| Crystal | Symmetry | Method | Remark | ΔHf [eV atom⁻¹] |
|---|---|---|---|---|
| TiCo4Au | F-43m | LDA | doubtful: it includes the strain energy of another functional's geometry | -0.1 |